DFT results

Q: What does r²SCAN give for interstitial H in amorphous InGaZnO4 (cooled at 270 K/ps) (charge -1, with H bonded to Ga at 1.58 Å, Ga at 2.15 Å, In at 2.24 Å, and 2.38 Å from the nearest O) (remark: a learned potential made the glass; this method's wavenumbers just missed their lab check)?
A: The highest harmonic wavenumber of H is 1884 cm-1 and the Bader charge of H is -0.48 e.